Calculated properties

1. amorphous gallium zinc oxide with an atomic Ga:Zn ratio of 2:1, Ga atom (bonded to 4 O at 1.80 to 1.89 Å), defect-free, quenched sample 4: HSE06 on r²SCAN geometries (remark: such values missed their lab check; a learned potential made the glass; the sign means little, as η is near 1) C_Q (e²qQ/h) of ⁷¹Ga -13.7 MHz
2. CHOH* on Ir(111) at an acac precoverage of 3.1 nm⁻², 1.61 nm² cell, acac: acetylacetonate: optB88-vdW//rev-vdW-DF2 (remark: the same calculation in rev-vdW-DF2 missed its lab check on clean surfaces; the layer rearranges into a lower form than its reference; the layer has a lower arrangement that the search missed; the search may have missed a lower arrangement of the layer; the clean surface's cell may differ in width) shift in adsorption energy vs. the clean surface (positive if weaker) 0.91 eV